formula & symmetry & functional & remark & conduction-band effective mass [m0] \\
\hline
Ba₂Ca₂BiTe₂Br & I4/mmm & GGA-PBEsol & doubtful & 0.33 \\
Y₂AlGaO₄S₂ & I4mm & r2SCAN+rVV10 & - & 0.33 \\
LiCa₂AlO₄ & I-42m & TASK & - & 0.53 \\
Be₂CdHgSe₄ & I-4 & HLE17 & - & 0.21 \\
RbCdP & P63/mmc & PBEsol+D3(BJ) & - & 0.05 \\
Au₃NbSe₃Te & R3m & r2SCAN+D3(BJ)-ATM & - & 0.27 \\
Hf₂SnPtS₈ & C2/m & GLLB-SC & - & 0.44 \\
RbAgSi₂ & P4/mmm & GGA-PBEsol & - & 0.54 \\
Sc₂InAlN₄ & R-3m & r²SCAN & - & 0.55 \\
Ga₂Al₂P₃Sb & P3m1 & HSE & - & 0.17 \\
Al5N2PAs2 & Cm & HISS+SOC & doubtful & 0.31 \\
Ba₄Mg₂Sb₃As & Cm & WC & - & 0.32 \\